{"formula": "O dangling bond (backed by one Si) near the interface of SiO2 on Si0.5Ge0.5(001) strained to Si", "case": "5.5 Å into the amorphous SiO2 from interface 1, Fermi level at the VBM of Si0.5Ge0.5, against H2 molecules", "xc": "HISS", "remark": "one site in one model; not checked against measurements", "formation energy relative to the H-passivated site (q = -1) [eV]": 2.78}
{"formula": "threefold-coordinated Si atom bonded to two Si and one O, close to the SiO2/Si(001) interface", "case": "1.3 Å into the Si from interface 1, Fermi level at the VBM of Si, against H2 molecules", "xc": "HSE06 hybrid DFT", "remark": "one site in one model; not checked against measurements", "formation energy relative to the H-passivated site (q = +1) [eV]": 1.09, "formation energy relative to the H-passivated site (q = 0) [eV]": 1.36, "formation energy relative to the H-passivated site (q = -1) [eV]": 2.59}
{"formula": "a Ge dangling bond (backed by three Si) near the interface of SiO2 on relaxed Si0.75Ge0.25(001)", "case": "0.6 Å into the Si0.75Ge0.25 from interface 2, Fermi level at the VBM of Si0.75Ge0.25, against H2 molecules", "xc": "HISS", "remark": "one site in one model; not checked against measurements", "formation energy relative to the H-passivated site (q = +1) [eV]": 1.31, "formation energy relative to the H-passivated site (q = 0) [eV]": 1.10, "formation energy relative to the H-passivated site (q = -1) [eV]": 1.73}
{"formula": "a Si dangling bond (backed by three N) near the interface of Si3N4 on the polar faces of Al0.25Ga0.75N", "case": "1.0 Å into the amorphous Si3N4 from interface 2, the N face, (000-1), of Al0.25Ga0.75N against Si3N4, Fermi level at the VBM of Al0.25Ga0.75N, against H2 molecules", "xc": "HSE06 hybrid DFT", "remark": "one site in one model; not checked against measurements", "formation energy relative to the H-passivated site (q = +1) [eV]": -1.56, "formation energy relative to the H-passivated site (q = 0) [eV]": 1.67, "formation energy relative to the H-passivated site (q = -1) [eV]": 5.11}
{"formula": "non-bridging O bonded to one Al near the a-Al2O3/1L WSe2 interface", "case": "1.0 Å into the amorphous Al2O3 from interface 2, Fermi level at the VBM of monolayer WSe2, against H2 molecules", "xc": "HSE06+D3(BJ)", "remark": "one site in one model; a nearby site is lower; a lower state of another sort isn't counted; the defect moves or rebonds away from this site; not checked against measurements", "formation energy relative to the H-passivated site (q = -1) [eV]": 2.59}
{"formula": "C dangling bond (backed by three Si, a C adatom over a second-layer C) near the interface of nitrided SiO2 on the polar faces of 4H-SiC", "case": "0.4 Å into the amorphous SiO2 from interface 1, the Si face, (0001), of 4H-SiC against nitrided SiO2, Fermi level at the VBM of 4H-SiC, against H2 molecules", "xc": "HSE06 hybrid DFT", "remark": "one site in one model; not checked against measurements", "formation energy relative to the H-passivated site (q = +1) [eV]": -0.17, "formation energy relative to the H-passivated site (q = 0) [eV]": 2.36, "formation energy relative to the H-passivated site (q = -1) [eV]": 5.56}
{"formula": "near-interface Si dangling bond (back bonds: 2 Si, 1 O) in an Al2O3/SiO2/Si(001) stack", "case": "0.5 Å into the Si from interface 4, the lower (001) face of Si against SiO2, Fermi level at the VBM of Si, against H2 molecules", "xc": "HISS", "remark": "one site in one model; not checked against measurements", "formation energy relative to the H-passivated site (q = +1) [eV]": 0.80, "formation energy relative to the H-passivated site (q = 0) [eV]": 1.35, "formation energy relative to the H-passivated site (q = -1) [eV]": 3.02}
{"formula": "a Si dangling bond (backed by three C) near the interface of Al2O3 on 4H-SiC(0001)", "case": "0.9 Å into the 4H-SiC from interface 1, the Si face, (0001), of 4H-SiC against Al2O3, Fermi level at the VBM of 4H-SiC, against H2 molecules", "xc": "HISS", "remark": "one site in one model; not checked against measurements", "formation energy relative to the H-passivated site (q = +1) [eV]": -0.27, "formation energy relative to the H-passivated site (q = 0) [eV]": 1.70, "formation energy relative to the H-passivated site (q = -1) [eV]": 4.74}
{"formula": "Ge•(O₂Ge) dangling bond near the Ge(001)/GeO2 boundary in interface model 2", "case": "1.2 Å into the amorphous GeO2 from interface 1, Fermi level at the VBM of Ge, against H2 molecules", "xc": "r2SCAN meta-GGA", "remark": "one site in one model; not checked against measurements", "formation energy relative to the H-passivated site (q = +1) [eV]": 0.59, "formation energy relative to the H-passivated site (q = 0) [eV]": 0.90, "formation energy relative to the H-passivated site (q = -1) [eV]": 1.04}
{"formula": "Si DB backed by three N atoms near the interface of Si3N4 with the polar faces of GaN", "case": "5.1 Å into the amorphous Si3N4 from interface 2, the N face, (000-1), of GaN against Si3N4, Fermi level at the VBM of GaN, against H2 molecules", "xc": "r2SCAN meta-GGA", "remark": "one site in one model; not checked against measurements", "formation energy relative to the H-passivated site (q = +1) [eV]": 0.71, "formation energy relative to the H-passivated site (q = 0) [eV]": 1.69, "formation energy relative to the H-passivated site (q = -1) [eV]": 4.09}
{"formula": "N dangling bond bonded to three Ga in the Al2O3/GaN(0001) interfacial region", "case": "1.2 Å into the GaN from interface 2, the N face, (000-1), of GaN against Al2O3, Fermi level at the VBM of GaN, against H2 molecules", "xc": "HSE06 hybrid DFT", "remark": "one site in one model; not checked against measurements", "formation energy relative to the H-passivated site (q = 0) [eV]": 2.54, "formation energy relative to the H-passivated site (q = -1) [eV]": 3.82}
{"formula": "a Ga dangling bond (backed by three As) near the interface of Al2O3 on In0.5Ga0.5As(110)", "case": "1.1 Å into the In0.5Ga0.5As from interface 1, the upper (110) face of In0.5Ga0.5As against Al2O3, Fermi level at the VBM of In0.5Ga0.5As, against H2 molecules", "xc": "HISS", "remark": "one site in one model; a charge may be bound only by the small cell; not checked against measurements", "formation energy relative to the H-passivated site (q = -1) [eV]": 1.85}